Sn2F3I (Cmcm, #63) ([100] axis strained uniaxially by +1%) was studied in r2SCAN+D3(BJ), where its orientationally averaged effective hole mass (harmonic average) equals 0.588 m_e.